DFT results

ZnSr2B2O6 (C2/m) by DFT (PBE) => cell volume per atom 11.9 Å^3/atom
dhcp Al(0001) surface (P63/mmc), 16.5 Å slab by SCAN => surface energy per unit area 0.94 J m⁻² [expt.: Al (Fm-3m): mean surface energy = 1.14 J/m² (at 23-32% of melting temperature, possibly oxidized surface, void annealing)]
GaSc2N3 (I4/mmm) by DFT (PBEsol) => theoretical E_g^dir 0.392 eV
NiRuSi4 (P4/mmm) by DFT (PBE) => mean density of states in a window of roughly ±0.2 eV centred on E_F 0.362 states/eV per atom, shear modulus (VRH average) 43.14 GPa, VRH-averaged elastic modulus E 118.5 GPa, elastic constant C11 205.6 GPa, elastic constant C12 111.1 GPa, elastic constant C13 144.1 GPa
Ca2SrF6(110) surface (Immm), 6.5 Å slab by HSE06@PBE => electron affinity χ 1.22 eV
Na4KCl5 (C2/m), neutral Na interstitial, supercell size: 30 atoms by r2SCAN meta-GGA => largest atomic shift in the host crystal 0.571 Å
In2Au, (110)-oriented film, approximately 9 Å thick, with Pt on the outermost Au sites by WC => theoretical VBM–CBM gap 0.00 eV
Lu2O3 (R-3c) by r2SCAN meta-GGA => formation energy from the elements -3.83 eV/atom [expt.: Lu2O3 (Ia-3): formation enthalpy = -449 kcal/mol]
YGe2SbTe5 (P3m1) by DFT (PBE) => theoretical widest DOS gap near the Fermi level E_F 0.507 eV, theoretical HOMO-LUMO gap 0.507 eV
Ga2InSb3 (P3m1), neutral Sb vacancy (next to 1 Ga and 3 In), vs. pure elements, 24 atoms/cell by DFT (PBE) => defect formation enthalpy ΔH_f 1.87 eV
AgLi (R-3m), Cu on the Li site, 1 out of 16 by DFT (PBE) => lattice constant a 2.918 Å, c-axis lattice parameter 13.44 Å, ⟨d_NN⟩ (dopant site, 12-fold coordination) 2.801 Å, change in average atomic volume -0.866 %
NbZrC2 (R-3m), neutral interstitial N atom, supercell size: 28 atoms by DFT (PBE) => mean density of states in a window of roughly ±0.4 eV centred on E_F 0.278 states/eV per atom
Ga9In2GeAs12 (P3m1), well-separated dopants by MACE-MPA-0 (machine-learned potential) => E(pair) − E(isolated defects) -0.074 eV
NbTaTiC3 (I4mm), neutral C vacancy (next to 1 Nb, 1 Ta and 4 Ti), supercell size: 30 atoms by DFT (PBE) => mean density of states in a window of roughly ±0.4 eV centred on E_F 0.341 states/eV per atom
GaScN2(11-20) surface (P3m1), 5.1 Å slab by DFT (PBEsol) (remark: doubtful: it includes the strain energy of another functional's geometry) => surface energy per unit area 1.64 J m⁻²
thortveitite-type In2Ge2O7 by DFT (PBEsol) => average distance between Ge and its 4 nearest neighbours 1.758 Å